{"formula": "calcium silver silicide (CaAg2Si2)", "sg": "Pmma", "xc": "DFT (r2SCAN)", "resistivity at 300 K of a square wire 8 nm wide in r2SCAN, with any correction for spin-orbit coupling [μΩ cm]": 25.8, "Drude lifetime of the electrons at 300 K in r2SCAN, with any correction for spin-orbit coupling [fs]": 11.1, "phonon-limited resistivity at 77 K by Ziman's formula in r2SCAN, with any correction for spin-orbit coupling [μΩ cm]": 2.92, "plasma energy in r2SCAN, with any correction for spin-orbit coupling [eV]": 4.69, "rise of the phonon-limited resistivity with temperature at 300 K in r2SCAN, with any correction for spin-orbit coupling [% per K]": 0.375, "ratio of the highest to the lowest resistivity by direction in r2SCAN, with any correction for spin-orbit coupling": 1.65}
{"formula": "SbP", "sg": "R3m", "xc": "r²SCAN+rVV10", "net magnetic moment [μB per atom]": 0.0}